First-principles data

## HgSi2O4 (F-43m)
HSE06 hybrid DFT results
theoretical energy gap: 4.7 eV

## Mg2 Yb1 (Fd-3m, No. 227)
r2SCAN meta-GGA results
net magnetization: 0.0 Bohr magnetons per atom